{"compound": "bare W(110) surface", "system": "WCl5 adsorbed on a full inhibitor layer of acetylacetone (enol) (bound by Hacac → C5H7O2* + ½ H2; 2.7 per nm²), lateral cell area: 1.48 nm²", "method": "optB88-vdW//r2SCAN+rVV10", "remark": "not checked against measurements; the adsorbed precursor is ionized, so this holds only at about one per cell", "non-dissociative adsorption energy (negative if bound) [eV]": -1.09}
{"compound": "In-Ga-Zn oxide (amorphous, 3:2:1 metal atomic ratio)", "system": "O atom (bonded to 2 In and 1 Ga at 1.80 to 2.17 Å), quenched, defect-free, sample ID 1", "method": "r2SCAN meta-GGA", "remark": "such values missed their lab check; a learned potential made the glass", "¹⁷O quadrupolar coupling constant C_Q [MHz]": 5.67, "asymmetry parameter of the nuclear quadrupole interaction": 0.10}
{"compound": "the gas-phase dissociative electron attachment e⁻ + Sc(MeCp)2 → Sc(MeCp)⁻ + MeCp", "method": "r2SCAN-D4//ωB97X-D3(BJ)", "remark": "not checked against measurements", "thermodynamic threshold (T = 0 K) [eV]": 3.71}
{"compound": "elementary step C2H4_ad → 2 CH2_ad on Si-terminated TaSi2(10-12)", "method": "RPBE//rev-vdW-DF2", "remark": "not checked against measurements; the surface itself rearranges", "ΔrE for separately adsorbed species [eV]": 0.01}